Computed values

ZnF2 (110), ligand transfer F* + NbCl5 → Cl* + NbFCl4, which hands Cl to a top Zn atom (originally bonded to 5 F), simulation cell with a 1.65 nm² cross-section parallel to the surface by r2SCAN+rVV10 (remark: the saddle may be that of another motion) → q_Bader(Zn, reacting atom) at the TS 1.46 e, q_Bader(F, reacting atom) at the TS -0.71 e, q_Bader(Nb, reacting atom) at the TS 2.52 e, q_Bader(Cl, reacting atom) at the TS -0.61 e
clean zincblende ZnS(110), etch step XeF2(g) → F (on 1 Zn) + XeF (on 1 S) (XeF2 breaking its Xe-F bond), simulation cell with a 1.22 nm² cross-section parallel to the surface by r2SCAN+rVV10 → q_Bader(Zn, reacting atom) at the TS 1.08 e, q_Bader(Xe, reacting atom) at the TS 0.95 e, q_Bader(F, reacting atom) at the TS -0.71 e